Simulation summary

rev-vdW-DF2 gives the band of the bend of SiH bonded to three Si (10 modes per cell) at the reacting site before the step Si-H* + SiMe3(NMe2) → Si-SiMe3* + HNMe2 on Si(111), with one H on each top Si atom (1.2 nm² cell) (remark: not checked against measurements) an IR band intensity per simulation cell (electric field along the surface normal) of 0.0 km/mol.

DFT (PBEsol) predicts that the band of the antisymmetric N-H stretch of hydrogen-bonded NH2 bonded to Si (the lower in wavenumber of 2 such; 3 modes per cell) at the reacting site after the step N-MoF5* + NH3 → N-MoF4(NH2)* + HF (earlier: MoF6 binds at N-H and loses F as HF; one surface proton had also moved) on β-phase Si₃N₄ (0001) surface with areal densities of 6.0 NH₂/nm² and 6.0 NH/nm² (supercell cross-section 1.5 nm²) (remark: not checked against measurements; the product may have lower forms) has an IR band intensity per simulation cell (electric field along the surface normal) of 50 km/mol.

r2SCAN+rVV10 gives the band of the in-plane vibration of H bonded to three Mo (mixed with the up-and-down vibration of H bonded to three Mo; 4 modes per cell) at the reacting site after the step H2 → H* + H* (H2 dissociates at a bond to H) on bare (110)-oriented Mo (supercell cross-section 1.1 nm²) (remark: not checked against measurements; the product may have lower forms) an IR band intensity per simulation cell (electric field along the surface normal) of 0.7 km/mol.

rev-vdW-DF2 gives the band of the bend of OH bonded to two Hf (the higher in wavenumber of 2 such; 2 modes per cell) at the reacting site before the step O-H* + HfBr4 → O-HfBr3* + HBr on hydroxylated monoclinic HfO2(-111), with 2.3 terminal OH and 2.3 bridging OH per nm² (1.3 nm² cell) (remark: not checked against measurements) an IR band intensity per simulation cell (electric field along the surface normal) of 1.5 km/mol.

rev-vdW-DF2 gives the band of the scissor of NH2 bonded to Al and Hf (mixed with the scissor of NH2 bonded to Al; one mode per cell) at the reacting site after the step N-H* + HfCl4 → N-HfCl3* + HCl on AlN(10-10) slab with a single H adsorbed on every top-layer N and a single NH₂ on every top-layer Al (supercell cross-section 0.9 nm²) (remark: not checked against measurements; the product may have lower forms) an IR band intensity per simulation cell (electric field along the surface normal) of 5.2 km/mol.

r2SCAN+rVV10 predicts that the band of the Ge-H stretch of GeH bonded to three Ge (2 modes per cell) at the reacting site before the step H2S(g) → SH* + H* (at two bonded surface atoms (bare Ge and bare Ge)) on otherwise H-covered Ge(110) (1.4 nm² cell) (remark: not checked against measurements; this method's intensities are noisy on Si and Ge, and weak ones by twofold or more) has an IR band intensity per simulation cell (electric field along the surface normal) of 36 km/mol.

DFT (PBEsol) gives the band of the antisymmetric deformation of CH3 bonded to Si (4 modes per cell) at the reacting site after the step O-H* + SiMe3Cl → O-SiMe2Cl* + CH4 on α-cristobalite SiO2(101) with 4.9 single silanols per nm² (1.6 nm² cell) (remark: not checked against measurements; the product may have lower forms; rough, from few k-points) an absolute IR intensity A per cell (E ∥ surface, both directions summed) of 6.8 km/mol.

DFT (PBEsol) predicts that the band of the symmetric Al-O stretch of O bonded to two Al and Hf (mixed with the Hf-O stretch of O bonded to two Al and Hf; skeletal bend at Al bonded to six O; one mode per cell) at the reacting site after the step O-H* + Hf(OMe)4 → O-Hf(OMe)3* + MeOH on hydroxylated α-Al₂O₃(0001) surface with 15.3 bridging OH groups per nm² (supercell cross-section 1.4 nm²) (remark: not checked against measurements; the product may have lower forms; less sure, as it couples to atoms that were held; rough, from few k-points) has an absolute IR intensity A per cell (E ∥ surface, both directions summed) of 400 km/mol.